First-principles data

According to LAK + Landauer transport, the Al-decorated (11-23)[1-100] symmetric tilt grain boundary in hcp Ru (on Ru sites, solute coverage 3.63 atoms/nm²) (remark: the same calculation in r2SCAN missed its lab check on pure metals' clean boundaries; may not be converged) has a RA_doped − RA_clean of 0.023 fΩ m², a specific resistance of 0.680 fΩ m², a mean electron reflectance of 54.3 % and a specific Landauer conductance (per unit area) of 0.7986 ×10¹⁵ S/m².

At the r2SCAN ΔSCF on r2SCAN+rVV10 geometries level, an F atom (in F5Mo; bonded to Mo; F-Mo 1.81 Å; one of 2 alike) of reacted MoF6 (split into F5Mo (on O and Ti) and F (on Ti)) on bare (101) surface of anatase TiO2 (θ = 0.86 nm⁻²) (remark: not checked against measurements; other products may be lower; less sure, as electrons probably drifted into a level that the hole pulls down) shows a ΔEB(F 1s) relative to Mo-bonded F in MoF6 gas of -1.89 eV and a final-state contribution to the F 1s core-level shift relative to F bonded to Mo in gas-phase MoF6 of -1.56 eV.

According to transition-state theory on r2SCAN+rVV10 (no better than guessing on published processes), the initial uptake of methoxo(methyl)bis(methylcyclopentadienyl)hafnium after the inhibitor acetic acid (100 Pa; a layer with a one-molecule gap in each cell wherever it stays) on bare W(110) versus amorphous Si3N4 with 4.3 NH2 and 4.3 NH per nm² (precursor at 10 Pa) (remark: this method missed its lab check on sticking probabilities; first steps on ideal surfaces, not a film's selectivity; one patch of a glass that a learned potential made; the slab has a lower form; this approach missed its lab check on selectivity; uptake on Si3N4 may be too low; uptake on W(110) is rough) has a log10 of the uptake rate ratio of W(110) to Si3N4 at 150 °C of -7.2, a log10 of the uptake rate ratio of W(110) to Si3N4 at 250 °C of -5.8 and a log10 of the uptake rate ratio of W(110) to Si3N4 at 350 °C of -4.8.

At the PBE0-D3(BJ)//ωB97X-D3(BJ) level, the gas-phase ion-pair dissociation e⁻ + TaFCl4 → TaFCl3⁺ + Cl⁻ + e⁻ (remark: not checked against measurements) shows a 0 K thermochemical limit for the reaction of 7.53 eV.

At the rev-vdW-DF2 level, the elementary step CH2CCHCH* + * → CH2CCHC* + H* on Ir(111) (remark: this method missed its lab check) shows a transition-state energy relative to the adsorbed reactant of 0.48 eV.

According to r²SCAN, F migration by the interstitial mechanism in cubic Y2O3 in Ia-3 (path: the lowest for long-range travel, charge -1) (remark: a rival form or path lies close; not checked against measurements) has an energy barrier to migration with the cell volume changed hydrostatically by -1.5% of 1.925 eV, an energy barrier to migration with the cell volume changed hydrostatically by +1.5% of 1.849 eV, a migration energy at -2% biaxial strain in the (001) plane for the most favorable orientation of 1.767 eV, a migration energy at +2% biaxial strain in the (001) plane for the most favorable orientation of 1.711 eV, a migration energy at -1% strain under uniaxial stress along [110], most favorable orientation of 1.864 eV and a migration energy at +1% strain under uniaxial stress along [110], most favorable orientation of 1.827 eV.

At the B3LYP-D4/C-PCM with no outer waters level, [Hf(C3H2O4)(OH)3(H2O)]− in water (distorted octahedral, singlet, ligand bound by 2 carboxyl O; ligand, in any protonation state: malonate) shows a highest harmonic frequency of 3848 cm-1.

At the ωB97M-V//ωB97X-D3(BJ) level, the gas-phase dissociation Zr(SH)2⁺ → Zr(SH)⁺ + SH (remark: not checked against measurements) shows a D(0 K) of 3.62 eV.

According to CCSD(T)//PBE0-D3(BJ), the gas-phase reaction ZrF4(SMe2) → ZrF4 + Me2S (remark: not checked against measurements) has a reaction enthalpy for bond cleavage at 298 K of 70.6 kJ mol⁻¹.

At the r²SCAN level, the twin boundary in NiSi (MnP-type, twin plane (102)) shows a nearest-neighbour Ni–Ni spacing (minimum) of 2.59 Å, a min. Ni-Si interatomic distance, d_min of 2.23 Å and a nearest-neighbour Si–Si spacing (minimum) of 2.34 Å.

According to PBE0-D3(BJ), the gas-phase reaction SiF3(OEt) → SiF2(OEt) + F has a reactant Si-F distance to the leaving group of 1.574 Å, a total Wiberg-Mayer bond order to the leaving ligand of 0.68, a k_rel (relaxed force constant) of the bond undergoing dissociation of 584 N/m, a net Bader charge on the leaving group in the reactant of -0.85 e and an unrelaxed electronic dissociation energy of 667 kJ mol⁻¹.

According to r2SCAN with semicore states, a Ga atom (bonded to 4 O at 1.83 to 1.87 Å) in a-Ga-Zn-O (cation ratio Ga:Zn = 2:1) (melt-quench model no. 1, without defects) (remark: such values missed their lab check; a learned potential made the glass) has a ⁷¹Ga C_Q of -16.9 MHz.